formula, case, method, remark, result
clean copper (111) surface, "reaction [C6H5S]* + Ru(EtCp)2 → EtCp* + [C6H5S]Ru(EtCp) (Ru(EtCp)2 = bis(ethylcyclopentadienyl)ruthenium) at a full inhibitor layer of benzenethiol (bound by PhSH → C6H5S* + ½ H2; 5.4 per nm²), lateral cell area: 1.48 nm²", optB88-vdW//r²SCAN+rVV10, "not checked against measurements; a surface atom is drawn up, over an unknown barrier; an inhibitor lifts off the surface, over an unknown barrier; an unconfirmed saddle", energy of the transition state with respect to the separated reactants 1.70 eV; reaction barrier from the adsorbed state 2.52 eV
clean TiN(100) surface, "reaction Ru(C6H6)(chd) → Ru(chd)* + C6H6* (Ru(C6H6)(chd) = (benzene)(1,3-cyclohexadiene)ruthenium) at a full inhibitor layer of aniline (bound by aniline → C6H6N* + ½ H2; 4.5 per nm²), lateral cell area: 1.78 nm²", optB88-vdW//r²SCAN+rVV10, "not checked against measurements; a structure isn't fully relaxed; from a constrained structure, not a true saddle", "energy of the transition state with respect to the separated reactants 5.92 eV; reaction barrier from the adsorbed state 6.62 eV; transition-state energy difference between the inhibited and uninhibited surfaces (inhibited − uninhibited, each at its best site) 6.90 eV"
"native oxide of molybdenum, modeled as amorphous MoO₃ with 4.1 OH per nm²", "reaction Mo(NtBu)2(NMe2)2 → Mo(NtBu)2(NMe2)* + NMe2* (Mo(NtBu)2(NMe2)2 = bis(tert-butylimido)bis(dimethylamido)molybdenum), lateral cell area: 1.46 nm²", HSE06-D3(BJ)//r²SCAN+rVV10, "r2SCAN+rVV10 missed its lab check on barriers; from a constrained structure, not a true saddle; one patch of a glass that a learned potential made", energy of the transition state with respect to the separated reactants -0.67 eV
P2O5-SiO2 glass with an atomic ratio Si:P of 8:1 (model composition Si₃₂P₄O₇₄), "reaction P-O + H2 → P-H + H-O of one molecule with one P-O bond, arithmetic mean across 3 typical bonds", r²SCAN on r²SCAN+rVV10 geometries, "barely checked against measurements; the glass is a bond-switching model; probably about 0.2 eV too low, to judge by coupled cluster on molecules; the H passes by way of another atom; at some sites a higher saddle may lie on the way", ETS (vs. free gas + empty glass) 2.41 eV; barrier height from the molecule's lowest-energy configuration adjacent to the bond 2.33 eV
a-SiO₂ with an OH site density of 4.1 sites/nm², "reaction O-H* + Hf(NO3)4 → O-Hf(NO3)3* + HNO3 at a full inhibitor layer of bis(dimethylamino)dimethylsilane (bound by SiMe2(NMe2)2 + H* → SiC4H12N* + C2H7N; 2.1 per nm²), less one molecule per cell,, lateral cell area: 1.45 nm²", r²SCAN+rVV10, not checked against measurements; one patch of a glass that a learned potential made; the reference layer relaxed to a lower form; the slab has a lower form, "energy of the transition state with respect to the separated reactants -0.60 eV; reaction barrier from the adsorbed state 0.31 eV; transition-state energy difference between the inhibited and uninhibited surfaces (inhibited − uninhibited, each at its best site) -0.11 eV; reaction energy before product desorption, relative to the separated reactants -0.60 eV; net reaction energy with reactants and products at infinite separation 0.04 eV"
a-Ta₂O₅ with an OH site density of 4.7 sites/nm², "reaction [C2H5O]* + HfCl4 → Cl* + [C2H5O]HfCl3 at a full inhibitor layer of ethanol (bound by EtOH + OH* → C2H5O* + H2O; 4.7 per nm²), lateral cell area: 1.27 nm²", HSE06-D3(BJ)//r²SCAN+rVV10, "not checked against measurements; from a constrained structure, not a true saddle; one patch of a glass that a learned potential made; the products lie above the transition state; the slab has a lower form; the top may be a constrained point on the way into the layer", energy of the transition state with respect to the separated reactants -0.44 eV
clean ruthenium (0001) surface, "reaction RuCpEt(CO)2 → C9H9O2Ru* + H* (by C-H scission; RuCpEt(CO)2 = dicarbonyl(cyclopentadienyl)(ethyl)ruthenium) at a full inhibitor layer of bis(dimethylamino)dimethylsilane (bound by SiMe2(NMe2)2 → SiC6H17N2* + ½ H2; 1.9 per nm²), lateral cell area: 1.57 nm²", optB88-vdW//r²SCAN+rVV10, "not checked against measurements; an unconfirmed saddle; the inhibitors move aside, over an unknown barrier", "energy of the transition state with respect to the separated reactants 0.59 eV; reaction barrier from the adsorbed state 1.36 eV; transition-state energy difference between the inhibited and uninhibited surfaces (inhibited − uninhibited, each at its best site) 2.82 eV"
a-HfO₂ with an OH site density of 6.7 sites/nm², "reaction O-H* + HfCp2Cl2 → O-Hf(C5H5)2Cl* + HCl (HfCp2Cl2 = dichlorobis(cyclopentadienyl)hafnium) at a full inhibitor layer of acetic acid (bound by AcOH + OH* → C2H3O2* + H2O; 6.7 per nm²), less one molecule per cell,, lateral cell area: 1.19 nm²", HSE06-D3(BJ)//r²SCAN+rVV10, "not checked against measurements; a lower path may exist; a surface atom is drawn up, over an unknown barrier; an unconfirmed saddle; one patch of a glass that a learned potential made", "energy of the transition state with respect to the separated reactants 1.42 eV; reaction barrier from the adsorbed state 2.24 eV; transition-state energy difference between the inhibited and uninhibited surfaces (inhibited − uninhibited, each at its best site) 2.22 eV"
clean tungsten (110) surface, "reaction HfCp2Me2 → Hf(C5H5)2Me* + Me* (HfCp2Me2 = bis(cyclopentadienyl)dimethylhafnium) at a full inhibitor layer of trimethoxy(propyl)silane (bound by Si(nPr)(OMe)3 → SiC5H13O2* + CH2O* + ½ H2; 2.0 per nm²), lateral cell area: 1.48 nm²", r²SCAN+rVV10, "not checked against measurements; an unconfirmed saddle; the inhibitors move aside, over an unknown barrier", "energy of the transition state with respect to the separated reactants 1.02 eV; reaction barrier from the adsorbed state 1.83 eV; transition-state energy difference between the inhibited and uninhibited surfaces (inhibited − uninhibited, each at its best site) 3.43 eV"
Cu₂O(100) slab with 5.6 bridge-bonded OH per nm² (native Cu oxide model), "reaction O-H* + MoF6 → O-MoF5* + HF, lateral cell area: 1.43 nm²", HSE06-D3(BJ)//r²SCAN+rVV10, r2SCAN+rVV10 missed its lab check on barriers; a spin crossing wasn't calculated, energy of the transition state with respect to the separated reactants -0.74 eV
hydroxylated m-ZrO₂(1̄11) with 4.5 bridging OH groups per nm², "reaction O-H* + HfCl4 → O-HfCl3* + HCl (first ligand exchange), 1.33 nm² slab cell", RPBE//r²SCAN+rVV10, r2SCAN+rVV10 missed its lab check on barriers, "ETS − E(separated reactants) -0.07 eV; Eb,rev from an intermediate state 0.80 eV; effective energy barrier including the desorption step (largest climb from any state to any later state) 1.07 eV"
amorphous Si₃N₄ with 4.3×10¹⁴ cm⁻² NH₂ and 4.3×10¹⁴ cm⁻² NH, "reaction N-H* + HfCl4 → N-HfCl3* + HCl at a full inhibitor layer of CF3COOH (bound by CF3COOH + NH2* → C2O2F3* + NH3; 3.4 per nm²), less one molecule per cell,, lateral cell area: 1.16 nm²", r²SCAN+rVV10, not checked against measurements; its edge-sharing tetrahedra may be unusually reactive; one patch of a glass that a learned potential made; the slab has a lower form, "energy of the transition state with respect to the separated reactants -0.14 eV; reaction barrier from the adsorbed state 0.89 eV; transition-state energy difference between the inhibited and uninhibited surfaces (inhibited − uninhibited, each at its best site) 1.15 eV; reaction energy before product desorption, relative to the separated reactants -0.35 eV; net reaction energy with reactants and products at infinite separation 0.05 eV"
amorphous InGaZnO4 with 6.9 OH per nm², "reaction HfCl4 → HfCl3* + Cl* at a full inhibitor layer of aniline (bound by aniline + OH* → C6H6N* + H2O; 4.3 per nm²), less one molecule per cell,, 1.16 nm² cell", HSE06-D3(BJ)//r²SCAN+rVV10, "not checked against measurements; from a constrained structure, not a true saddle; one patch of a glass that a learned potential made; the slab has a lower form", "energy of the transition state with respect to the separated reactants -0.72 eV; reaction barrier from the adsorbed state 0.66 eV; transition-state energy difference between the inhibited and uninhibited surfaces (inhibited − uninhibited, each at its best site) 1.14 eV"
clean molybdenum (110) surface, "reaction [C5H7O2]* + MoCp2H2 → H* + [C5H7O2]MoH(C5H5)2* (MoCp2H2 = bis(cyclopentadienyl)dihydridomolybdenum) at a full inhibitor layer of acetylacetone (enol) (bound by Hacac → C5H7O2* + ½ H2; 3.3 per nm²), lateral cell area: 1.54 nm²", r²SCAN+rVV10, "not checked against measurements; from a constrained structure, not a true saddle; its electronic state is in doubt", energy of the transition state with respect to the separated reactants 5.98 eV; reaction barrier from the adsorbed state 6.58 eV
a-Al₂O₃ with an OH site density of 7.2 sites/nm², "reaction O-H* + MoCl5 → O-MoCl4* + HCl at a full inhibitor layer of pyrrole (bound by pyrrole + OH* → C4H4N* + H2O; 2.7 per nm²), less one molecule per cell,, lateral cell area: 1.11 nm²", rev-vdW-DF2//r²SCAN+rVV10, not checked against measurements; an unconfirmed saddle; one patch of a glass that a learned potential made; the slab has a lower form, "energy of the transition state with respect to the separated reactants -0.58 eV; reaction barrier from the adsorbed state 0.90 eV; transition-state energy difference between the inhibited and uninhibited surfaces (inhibited − uninhibited, each at its best site) 0.44 eV"
non-crystalline Si₂N₂O, "reaction Si-N + HBr → Si-Br + H-N of one molecule with one Si-N bond, at one 1.87 Å Si–N bond selected for a low-energy product, attacked Si coordinated by 1 O and 3 N, leaving N by 3 Si at 89° and 153° to that bond", PBE0-D3(BJ) on r²SCAN+rVV10 geometries, "barely checked against measurements; a learned potential made the glass; probably about 0.2 eV too low, to judge by coupled cluster on molecules", ETS (vs. free gas + empty glass) 1.57 eV; barrier height from the molecule's lowest-energy configuration adjacent to the bond 1.33 eV
hydrogenated a-SiCN containing 39 atom % H (Si₃₆N₂₂C₂₈H₅₄ supercell), "reaction Si-H + H2S → Si-SH + H2 of one molecule with one Si-H bond, lowest located in a site search for this bond type", PBE0-D3(BJ) on r²SCAN+rVV10 geometries, "barely checked against measurements; the glass is a bond-switching model; probably about 0.2 eV too low, to judge by coupled cluster on molecules", ETS (vs. free gas + empty glass) 1.34 eV
fluorine-doped silicate glass (SiOF) with 7 at% F (Si₃₆F₈O₆₈ supercell), "reaction Si-F + NH3 → Si-NH2 + HF of one molecule with one Si-F bond, one representative site, reacting bond 1.58 Å, attacked Si coordinated by F (1.58 Å) and 3 O (1.60, 1.61, 1.61 Å), leaving F by 1 Si", r²SCAN+rVV10, "barely checked against measurements; the glass is a bond-switching model; probably about 0.2 eV too low, to judge by coupled cluster on molecules", ETS (vs. free gas + empty glass) 0.84 eV; barrier height from the molecule's lowest-energy configuration adjacent to the bond 1.24 eV
"amorphous SiOC (9 at.% C, no H, modeled as Si₄₂C₁₀O₆₄)", "reaction Si-C + HF → Si-F + H-C of one molecule with one Si-C bond, Si–C 1.89 Å, one bond taken as typical, target Si linked to 2 O and 2 C, outgoing C linked to 4 Si at 84°/103°/112° to the bond", r²SCAN on r²SCAN+rVV10 geometries, "barely checked against measurements; the glass is a bond-switching model; probably about 0.2 eV too low, to judge by coupled cluster on molecules", ETS (vs. free gas + empty glass) 2.27 eV; barrier height from the molecule's lowest-energy configuration adjacent to the bond 2.02 eV
non-crystalline CaMgSi₂O₆, "reaction Ca-O + H2O → Ca-OH + H-O of one molecule with one Ca-O bond, at one 2.24 Å bond picked for a low transition state, with the attacked Ca bonded to 5 O, and the leaving O to 1 Si, 1 Mg and 1 Ca at angles of 99° and 107° to the bond", PBE0-D3(BJ) on r²SCAN+rVV10 geometries, "barely checked against measurements; a learned potential made the glass; other bonds change too; probably about 0.2 eV too low, to judge by coupled cluster on molecules; the search is unsure in glasses with a metal; the attacked bond doesn't fully break", ETS (vs. free gas + empty glass) -0.45 eV; barrier height from the molecule's lowest-energy configuration adjacent to the bond 0.31 eV
Si₄₀C₄₄H₆₀ model of a-SiC:H at 42 at% H, "reaction Si-Si + H2O → Si-OH + H-Si of one molecule with one Si-Si bond, at one 2.49 Å bond picked for a low product, with the attacked Si bonded to 1 H, 2 C and 1 Si, and the leaving Si to 3 C and 1 Si at angles of 98°, 107° and 135° to the bond", r²SCAN+rVV10, "barely checked against measurements; the glass is a bond-switching model; probably about 0.2 eV too low, to judge by coupled cluster on molecules", ETS (vs. free gas + empty glass) 1.62 eV; barrier height from the molecule's lowest-energy configuration adjacent to the bond 1.91 eV
clean cobalt (0001) surface, "reaction CoCp2 → C10H9Co* + H* (by C-H scission; CoCp2 = bis(cyclopentadienyl)cobalt), lateral cell area: 0.84 nm²", RPBE//r²SCAN+rVV10, r2SCAN+rVV10 missed its lab check on barriers, energy of the transition state with respect to the separated reactants 0.39 eV
amorphous WO3 with 4.1 OH per nm² (a model of tungsten's native oxide), "reaction Ru(dmpd)2 → C14H21Ru* + H* (by C-H scission; Ru(dmpd)2 = bis(2,4-dimethylpentadienyl)ruthenium), 1.46 nm² cell", HSE06-D3(BJ)//r²SCAN+rVV10, r2SCAN+rVV10 missed its lab check on barriers; a higher saddle may lie on the way; an unconfirmed saddle; its electronic state is in doubt; one patch of a glass that a learned potential made, energy of the transition state with respect to the separated reactants 0.78 eV
bare C54 TiSi₂(001) surface, "reaction [C4H7O]* + Hf(NMe2)4 → NMe2* + [C4H7O]Hf(NMe2)3* (Hf(NMe2)4 = tetrakis(dimethylamido)hafnium) at a full inhibitor layer of butanal (bound by butanal → C4H7O* + H*; 3.8 per nm²), less one molecule per cell,, lateral cell area: 1.57 nm²", r²SCAN+rVV10, not checked against measurements; an unconfirmed saddle; the slab has a lower form, energy of the transition state with respect to the separated reactants -0.02 eV; reaction barrier from the adsorbed state 0.99 eV